Simulation summary

| Crystal | Symmetry | Case | Functional | Result |
|---|---|---|---|---|
| In2TeS4 | #87 | n-type carriers | HSE06 with spin–orbit coupling | 600 K Seebeck coefficient when doped to 1e+18 carriers per cubic centimeter -552 μV/K; 600 K Seebeck coefficient when doped to 1e+19 carriers per cubic centimeter -355 μV/K; 600 K Seebeck coefficient when doped to 1e+20 carriers per cubic centimeter -170 μV/K; 600 K Seebeck coefficient when doped to 1e+21 carriers per cubic centimeter -46 μV/K |
| silver orthoborate | #167 | n-type carriers | HSE06 with spin–orbit coupling | 300 K Seebeck coefficient when doped to 1e+18 carriers per cubic centimeter -425 μV/K; 300 K Seebeck coefficient when doped to 1e+19 carriers per cubic centimeter -232 μV/K; 300 K Seebeck coefficient when doped to 1e+20 carriers per cubic centimeter -79 μV/K |